DFT results

1. low-density amorphous InGaZnO4 (5.24 g/cm³), O atom (bonded to 2 In, 1 Ga and 1 Zn; 2.85 Å from the defect) at an O vacancy holding one H (charge +1; as H on metal; the missing O was bonded to 2 Ga and 1 Zn; nearest metals Ga at 1.8 Å, Ga at 2.1 Å, Zn at 2.7 Å, In at 3.6 Å and In at 3.9 Å): HSE06 on r2SCAN geometries (remark: such values missed their lab check; a learned potential made the glass) ¹⁷O quadrupolar coupling constant C_Q 2.39 MHz